[HSE06] hexagonal La2O3 (P-3m1), F on O's site, on the 1a site with 6 La + 6 O neighbours at a mean 2.94 Å: distance from the F atom to its nearest neighbour, La (charge +1) = 2.82 Å, displacement of the F atom from the lattice site (charge +1) = 0.00 Å, distance from the F atom to its nearest neighbour, La (charge 0) = 2.80 Å, displacement of the F atom from the lattice site (charge 0) = 0.01 Å